DFT results

Q: What does r²SCAN+rVV10 give for a (10-2)-oriented surface of BiTeSe3 [P21/m, No. 11] (remark: perhaps lowered by a distortion)?
A: The γ_surf is 0.15 J/m^2.

Task: estimate the r²SCAN result for YSbO4 [P2/c].
Answer: calculated density 6.02 g/cm3, E_compound − E_competing phases 26 meV/atom and E_coh per atom 5.61 eV/atom

Q: What does r²SCAN with the gap of HSE06, with independent particles give for Mg20SiAs12 [Im-3, No. 204]?
A: The 248 nm k value of the film is 2.86 and the thin-film refractive index (n) at λ = 248 nm is 2.15.

Q: What does HSEsol give for w-BN [P63mc, No. 186]?
A: The computed band gap is 6.36 eV.
Measurements on BN (hexagonal, P63/mmc) find a band gap of 5.8 eV (direct).

Q: What does r²SCAN+rVV10 give for Al10As4S9 [R3]?
A: The formation enthalpy is -1.00 eV/atom.

Task: estimate the r²SCAN result for a (031)-oriented surface of patronite VS4 [C2/c, No. 15].
Answer: γ_surf 0.05 J/m^2

Task: estimate the r²SCAN+rVV10 result for AgMn2InSe4 [I-4].
Answer: highest magnetic moment on any atom 4.23 μB, spontaneous magnetization 0.00 T and E(lowest non-FM order) − E(FM) -78 meV per magnetic atom

Task: estimate the r²SCAN result for Cu4AgBe3 intermetallic [P4/mmm, No. 123].
Answer: bulk elastic modulus 146 GPa

Q: What does r²SCAN give for CaCu6O8 (calcium copper oxide) [Fm-3m, No. 225] (remark: the magnetic order is undecided)?
A: The highest magnetic moment on any atom is 0.46 μB, the spontaneous magnetization is 0.12 T, the unsigned degree of spin polarisation at E_F is 42 % and the E(lowest non-FM order) − E(FM) is -10 meV per magnetic atom.

Q: What does r²SCAN+rVV10 give for Cs2BeGeTe4 [Fddd, No. 70] (temperature: 300)?
A: The LTC in the direction of easiest heat flow at room temperature from the phonon Boltzmann equation at the r2SCAN level is 0.73 W/mK, the average lattice thermal conductivity κ_L at room temperature without isotope scattering (Boltzmann transport equation, r2SCAN) is 0.42 W/mK, the four-phonon contribution to the total scattering rate of heat-carrying phonons at room temperature (BTE, r2SCAN) is 16.2 %, the mean free path above which phonons carry half of the heat at room temperature (Boltzmann transport, r²SCAN) is 3.4 nm, the aa component of the lattice thermal conductivity tensor at room temperature (BTE with r2SCAN force constants) is 0.73 W/mK and the κ_lat,b (300 K, BTE, r2SCAN) is 0.29 W/mK.

Task: estimate the Boltzmann equation in r²SCAN+rVV10 result for SnMo2O8 [P21/c] (temperature: 300).
Answer: mean κ_lat at room temperature obtained by solving the phonon Boltzmann equation with r2SCAN force constants 5.81 W/mK, smallest principal value of the lattice thermal conductivity tensor at room temperature from r²SCAN with van der Waals interactions 1.52 W/mK, r2SCAN Boltzmann-transport lattice thermal conductivity anisotropy (highest/lowest direction) at room temperature 5.83, mean fractional phonon linewidth ⟨Γ/ω⟩ at room temperature from vdW-corrected r²SCAN 1.8 % and fraction of the phonon thermal conductivity carried by interband tunneling at room temperature (r2SCAN BTE) 7.00 %

Task: estimate the r²SCAN result for CsKAs (cesium potassium arsenide) [R-3m, No. 166].
Answer: electronic contribution to the dielectric constant from r2SCAN 6.44

Q: What does r²SCAN give for a (001)-oriented surface of Ru4AlSi3 (ruthenium aluminum silicide) [P4/mmm, No. 123]?
A: The workfunction is 4.76 eV.

Task: estimate the anisotropic Eliashberg theory in r²SCAN result for rock-salt ScS [Fm-3m] (spin-orbit: if heavy).
Answer: anisotropic Migdal–Eliashberg critical temperature T_c (r²SCAN, SOC-corrected where applicable) 9.2 K

Q: What does DD-r²SCANH with spin-orbit coupling give for YFe3RhAs12 [P21/m]?
A: The computed band gap is 0.33 eV.

Task: estimate the HSE result for As2Te3 [P21/c].
Answer: computed min. direct gap 1.29 eV
Experiment gives it a band gap of 1.0 eV.

Q: What does r²SCAN give for CaHf2O5 [P21/c]?
A: The bulk elastic modulus is 196 GPa.

Task: estimate the r²SCAN result for Na11AgAl4F24 (sodium silver aluminum fluoride) [R3, No. 146].
Answer: magnetic moment 0.00 Bohr magnetons per atom

Q: What does strained cells' stresses (r²SCAN) give for YScTe2Se2 [P21/c, No. 14] (temperature: 600, bands: hse06, carriers: electrons, doping: 19)?
A: The longitudinal modulus M passed to AMSET is 68 GPa.

Q: What does r²SCAN give for Rb3Sc(PO4)2 [P-3m1, No. 164]?
A: The magnetic moment is 0.00 Bohr magnetons per atom.

Task: estimate the r²SCAN result for TaNb4C4N [C2/m, No. 12].
Answer: volume per atom 11.2 Å³/atom

Task: estimate the GGA-PBEsol result for Fe2PdPt intermetallic [P4/mmm, No. 123].
Answer: smallest principal value of the phonon-limited resistivity tensor at room temperature 3.32 μΩ-cm, mean current spin polarization ⟨P⟩ (e-ph scattering only) 83 %, unsigned mean current spin polarisation with phonon scattering alone 83 % and phonon-limited current spin polarization P, maximized over direction 84 %

Q: What does r²SCAN give for CsSnBi [C2221]?
A: The shear modulus μ is 7 GPa and the Young's modulus of elasticity is 18 GPa.

Task: estimate the r²SCAN result for a (001)-oriented surface of BaMnO3 (barium manganese oxide) [Pnma, No. 62].
Answer: γ_surf 0.66 J/m^2